First-principles data

Si on O's site in alpha-Ga2O3 (space group R-3c) was studied in HSE06 (remark: a charge may not be stable; the host's gap may be too narrow), where its transition level above valence band (0/-2) equals 4.63 eV and its transition level below conduction band (0/-2) equals 0.01 eV. Within HISS, Zr on Hf's site next to a vacancy of O in monoclinic HfO2 (space group P21/c) (on the O site with 3 Hf neighbours at a mean 2.08 Å, net spin 1 μB at charge +1 and 0 μB at charge 0, in a metastable form at charge 0) (remark: this method missed its lab check) is found to have a transition level above valence band (+1/0) of 4.75 eV and a transition level below conduction band (+1/0) of 1.83 eV.